Calculated properties

Within DFT-r2SCAN, full-Heusler Fe$_{2}$VGa is found to have a density ρ of 7.93 g cm⁻³, a ΔE vs. competing phases of 18 meV atom⁻¹, a cohesive energy E$_{c}$ of 4.37 eV per atom and an electronic DOS g(E$_{F}$) of 0.35 per eV per atom.

K4Na2TeO6 (P21/c) was studied in DFT-r2SCAN, where its density ρ equals 3.54 g cm⁻³, its ΔE vs. competing phases equals -27 meV atom⁻¹ and its cohesive energy E$_{c}$ equals 3.51 eV per atom.

ErSi (Cmcm) was studied in DFT-r2SCAN, where its density ρ equals 7.79 g cm⁻³, its ΔE vs. competing phases equals -69 meV atom⁻¹ and its electronic DOS g(E$_{F}$) equals 0.45 per eV per atom. Measurements on ErSi (Cmcm) find a density of 7.852 g/cm³ (TlI type, X-ray).

Within DFT-r2SCAN, Ba5P4 (Cmce) is found to have a density ρ of 4.55 g cm⁻³, a ΔE vs. competing phases of -13 meV atom⁻¹ and a cohesive energy E$_{c}$ of 3.91 eV per atom.

RbTi3Bi5 (P6/mmm) (no spin) was studied in r2SCAN+rVV10, where its density ρ equals 7.96 g cm⁻³, its cohesive energy E$_{c}$ equals 3.51 eV per atom and its electronic DOS g(E$_{F}$) equals 0.504 per eV per atom.

Na$_{3}$SbTe$_{3}$ (P2$_{1}$3, No. 198) was studied in DFT-r2SCAN, where its density ρ equals 4.25 g cm⁻³, its ΔE vs. competing phases equals 6 meV atom⁻¹ and its cohesive energy E$_{c}$ equals 2.58 eV per atom.

NiSO$_{4}$ (Cmcm, No. 63) was studied in r2SCAN+U, where its density ρ equals 4.00 g cm⁻³ and its ΔE vs. competing phases equals -102 meV atom⁻¹. Experiment gives it a density of 4.01 g/cm³ (orthorhombic, 298 K).

ordered Hf$_{0.8}$Ti$_{0.2}$C (I4/m, No. 87) was studied in DFT-r2SCAN, where its density ρ equals 11.31 g cm⁻³, its ΔE vs. competing phases equals 34 meV atom⁻¹, its cohesive energy E$_{c}$ equals 7.85 eV per atom and its electronic DOS g(E$_{F}$) equals 0.12 per eV per atom.

Within DFT-r2SCAN, BaCa$_{2}$Ti$_{2}$H$_{14}$ (I4/mmm, No. 139) is found to have a density ρ of 2.96 g cm⁻³, a ΔE vs. competing phases of -93 meV atom⁻¹ and a cohesive energy E$_{c}$ of 3.12 eV per atom.

Within r2SCAN+rVV10, BaCaNI (R-3m) is found to have a density ρ of 4.99 g cm⁻³, a ΔE vs. competing phases of 82 meV atom⁻¹ and a cohesive energy E$_{c}$ of 4.00 eV per atom.

Lu2NiRhO6 (P21/c) was studied in r2SCAN+U, where its density ρ equals 9.25 g cm⁻³, its ΔE vs. competing phases equals 29 meV atom⁻¹ and its electronic DOS g(E$_{F}$) equals 0.17 per eV per atom.

Within r2SCAN+rVV10, RbSe$_{4}$ (Pbcm, No. 57) is found to have a density ρ of 4.29 g cm⁻³, a ΔE vs. competing phases of 3 meV atom⁻¹ and a cohesive energy E$_{c}$ of 2.82 eV per atom.

Within DFT-r2SCAN, Gd$_{2}$BiO$_{2}$ (I4/mmm, No. 139) is found to have a density ρ of 8.85 g cm⁻³, a ΔE vs. competing phases of -93 meV atom⁻¹, a cohesive energy E$_{c}$ of 6.07 eV per atom and an electronic DOS g(E$_{F}$) of 0.13 per eV per atom.

Within DFT-r2SCAN, Ca$_{4}$PtO$_{6}$ (R-3c, No. 167) is found to have a density ρ of 5.34 g cm⁻³ and a cohesive energy E$_{c}$ of 5.40 eV per atom.

Within DFT-r2SCAN, Co$_{4}$GaGe$_{3}$ (R3, No. 146) is found to have a density ρ of 8.88 g cm⁻³, a ΔE vs. competing phases of 39 meV atom⁻¹, a cohesive energy E$_{c}$ of 4.24 eV per atom and an electronic DOS g(E$_{F}$) of 0.19 per eV per atom.

Fe2Co3Al (Cmmm) was studied in DFT-r2SCAN, where its density ρ equals 7.64 g cm⁻³, its ΔE vs. competing phases equals 15 meV atom⁻¹, its cohesive energy E$_{c}$ equals 4.84 eV per atom and its electronic DOS g(E$_{F}$) equals 0.17 per eV per atom.